First-principles data

With harmonic transition-state theory on rev-vdW-DF2, we obtain for the reaction CH3CH2OH* → CH2CH2OH* + H* on Ru(0001) precovered with 2.9 CH2CHCH2 per nm² (1.02 nm² cell) (remark: this method missed its lab check on clean surfaces' barriers) a log10 of the forward rate constant in s⁻¹ (200 °C) of 4.0, a log10 of the forward rate constant in s⁻¹ (300 °C) of 5.3, a log10 of the forward rate constant in s⁻¹ (400 °C) of 6.3 and a log10 of the backward rate constant in s⁻¹ (300 °C, per site at unit coverages) of 4.1.

With rev-vdW-DF2, we obtain for adsorbed SiBrI on the Mo–Si-terminated t-MoSi2(110) surface (t = tetragonal) (remark: this method missed its lab check; some starts fell apart, so it may be short-lived) a formation energy (against HBr(g), SiH4(g), HI(g) and H2(g)) of -3.41 eV.

Calculations on a C atom (in C5H5; bonded to H and 2 C, and to 2 Cu of the surface) of reacted MgCp2 (split into C5H5Mg (on Cu) and C5H5 (on Cu)) on adsorbate-free Cu(100) (coverage 0.99 per nm²) with r2SCAN ΔSCF on r2SCAN+rVV10 geometries (remark: not checked against measurements; other products may be lower) yield a core-level C 1s binding-energy shift (relative to C bonded to H, 2 C and Mg in gaseous MgCp2, after adding the adsorbate-free surface's work function) of -1.10 eV, an initial-state part of the C 1s shift (relative to C bonded to H, 2 C and Mg in gaseous MgCp2, after adding the adsorbate-free surface's work function) of 1.54 eV and a final-state (screening) part of the C 1s shift (relative to C bonded to H, 2 C and Mg in gaseous MgCp2, after adding the adsorbate-free surface's work function) of -2.64 eV.

With HSE06 ΔSCF on r2SCAN+rVV10 geometries, we obtain for a C atom (in CH2Ga; bonded to 2 H and Ga, and to Ga of the surface) of the adsorbed product of the step O-GaMe2* → O-Ga(CH2)* + CH4 (earlier: GaMe3 binds at O-H and loses Me as CH4) on hydroxylated β-Ga2O3(010), with 5.8 terminal OH and 5.8 bridging OH per nm² (coverage 0.73 per nm²) (remark: not checked against measurements; the product may have lower forms) a core-level C 1s binding-energy shift (relative to C bonded to 3 H and Ga in gaseous GaMe3) of -1.31 eV.

With HSE06 + one-dimensional multiphonon theory, we obtain for the H–B complex (H_i–B_Al) in wurtzite AlN (net spin 1 μB at charge 0 and 0 μB at charge -1, in a metastable form at charge 0) (remark: one charge is never the lowest (negative U); from an extrapolated curve; other routes probably dominate; such values missed their lab check badly, and real capture can be far faster) a direct multiphonon capture cross-section at 300 K (hole capture at charge -1) of 1.8e-16 cm², a direct multiphonon capture cross-section at 150 K (hole capture at charge -1) of 2.3e-16 cm², a direct multiphonon capture cross-section at 450 K (hole capture at charge -1) of 2.3e-16 cm², a direct multiphonon capture coefficient at 300 K (hole capture at charge -1) of 1.7e-09 cm³/s and an activation energy of the capture cross-section near 300 K (hole capture at charge -1) of 0.01 eV.

Calculations on the etch step F(g) → F (on the site's own Si), with the surface's Si-Si parted (the first reaction of F• near the Si-Ge dimer bond of (*GeF)(*Si)2SiF) on Si0.5Ge0.5(100) 2×1 with a single F bonded to each dimer atom (at a site where one Si atom starts bonded to F at 1.59, Si at 2.35, Si at 2.36, Ge at 2.47 Å, 1.22 nm² cell) with r2SCAN+rVV10 (remark: its electronic state is in doubt; one random arrangement of the alloy) yield a zero-point correction to the reaction energy (from the separated reactants to the product) of 0.06 eV.

With r2SCAN+rVV10, we obtain for wurtzite Zn0.67Mg0.33O doped with In (4.17% of cation sites), charge-compensated by cation vacancies (2.08% of cation sites) (stress-free, one quasi-random Zn29Mg16In2O48 cell, single domain) a clamped-ion elastic constant C33 of 276 GPa.

Calculations on interstitial Mo in 4H-SiC (P63mc) (4H polytype, charge +3, spin 3/2, about C3v symmetry, nucleus: Si with 4 C at 1.87 to 1.88 Å, 3.97 Å from the atom with the most spin, mean of 3 alike) with PBEsol on HSE06 geometries (remark: the ground state is unsure; the isotropic part lacks core polarization) yield an isotropic ²⁹Si hyperfine coupling a of 3.21 MHz and an axial ²⁹Si hyperfine coupling b (A∥ = a + 2b) of 0.07 MHz.

With HSE06, we obtain for a regular As-As bond with added NH near the interface of Al2O3 on As-terminated GaAs(001) (1.0 Å into the GaAs from interface 1, the upper As-terminated (001) face of GaAs against Al2O3) (remark: one site in one model; the defect moves or rebonds away from this site; this method missed its lab check) an isotropic As-75 hyperfine coupling of the atom with the most spin (charge state +1) of 90.7 MHz.

Calculations on the reaction Si-H + NH3 → Si-NH2 + H2 of one molecule with one Si-H bond in amorphous hydrogenated silicon-rich nitride (SiN:H) with 13 atomic percent hydrogen (simulation cell Si52N56H16) (at one 1.48 Å bond picked as typical, with the attacked Si bonded to H at 1.48, N at 1.75, N at 1.77 and Si at 2.41 Å, and the leaving H to 1 Si) with rev-vdW-DF2 on r2SCAN+rVV10 geometries (remark: barely checked against measurements; the glass is a bond-switching model; other bonds change too; probably about 0.2 eV too low, to judge by coupled cluster on molecules; includes the molecule's move from another atom, where it may react more easily) yield an activation barrier (from the molecule's lowest state beside the bond) of 2.05 eV.

With HSE06 on r2SCAN geometries, we obtain for an O atom (bonded to 2 Ga and 1 Zn; to 2 Ga and 2 Zn without the defect; 3.95 Å from the defect) at interstitial H (charge +1; as a hydroxyl; nearest metals Zn at 2.5 Å, Zn at 2.6 Å, Ga at 3.3 Å, Zn at 3.4 Å and In at 3.4 Å) in low-density amorphous InGaZnO4 (5.24 g/cm³) (remark: such values missed their lab check; a learned potential made the glass; includes a lasting rearrangement of the glass) a quadrupole coupling C_Q of ¹⁷O of 4.55 MHz.

Calculations on the recoil ejection of H from the surface of H-covered Ge(111) with one H adsorbed on each first-layer Ge atom (kick along the outward normal to the H atom, which has 1 H-Ge bond to the surface and is outermost, 1.25 nm² cell at 0 K) with r2SCAN molecular dynamics (remark: this method missed its lab check on differences between elements' cohesive energies) yield a threshold recoil energy of 3.17 eV and a ratio of the threshold recoil energy to the frozen-atom removal energy of 1.00.

With r2SCAN+rVV10, we obtain for an F atom (bonded to 2 Al of the surface; one of 2 alike) of the adsorbed product of the step WF5* → WF4* + F* (earlier: WF6 dissociates at its bond to F) on adsorbate-free Al(111) (coverage 0.91 per nm²) (remark: not fully relaxed in its magnetic state; may be in another magnetic state; the product may have lower forms) a shortest bond length F-Al (to the surface) of 1.82 Å, a longest bond length F-Al (to the surface) of 1.91 Å and a height above the adsorbate-free surface's top heavy atom of 1.8 Å.

With LAK on r2SCAN geometries, we obtain for an O atom (bonded to 1 In, 1 Ga and 2 Zn at 1.90 to 2.20 Å) in amorphous mixed oxide of indium, gallium and zinc in the atomic proportions 2:1:3 (defect-free, quenched sample 6) (remark: such values missed their lab check; a learned potential made the glass) a quadrupole coupling C_Q of ¹⁷O of 2.33 MHz.

Calculations on the Zr–Y complex (ZrHf–YHf) in baddeleyite-type HfO2 (charge 0, spin 1/2, about C1 symmetry, nucleus: Hf with 7 O at 2.05 to 2.18 Å, 2.16 Å from the atom with the most spin) with HSE06 yield a net spin on the atom (in its Voronoi cell) of -0.014 electrons, a net s spin on the atom (in its PAW sphere) of -0.001 electrons, a net p spin on the atom (in its PAW sphere) of -0.001 electrons and a net d spin on the atom (in its PAW sphere) of -0.014 electrons.

With rev-vdW-DF2, we obtain for an ordered monolayer of the amine C8H19N (R-NH2 → RNH2*, R = octyl) on bare Au(111) substrate (4.58 molecules per nm², 1 per cell) (remark: not checked against measurements; without the herringbone reconstruction) a reaction energy per molecule (from the uncoated surface and the gas, negative if favourable) of -1.08 eV, a reaction energy per area (from the uncoated surface and the gas, negative if favourable) of -4.9 eV/nm² and a work function of the uncoated surface of 5.44 eV.